{"formula": "low-quartz SiO2 (0001) surface covered with geminal silanols at 9.7 OH groups per nm²", "case": "etch step (*O)2SiF2 + HCl(g) + NH3(g) → (*O)SiClF2 + *OH + NH3(g) (HCl breaking the Si-O back bond, with NH3 as the proton's relay), simulation cell of 1.44 nm²", "xc": "RPBE//r²SCAN+rVV10", "remark": "not checked against measurements; a better way to the gas may need less", "desorption energy of the gaseous product [eV]": 0.03}